First-principles data

polar orthorhombic (Pca21) ZrO2 with In on 3.12% of the cation sites and Nb on 3.12% of the cation sites, stress-free, one quasi-random Zr30InNbO64 cell, single domain, axis 1 the long one and 3 along the polarization as counted from fluorite / DFT-r2SCAN (remark: not checked against measurements) / C44: 84 GPa / C55: 81 GPa / C66: 118 GPa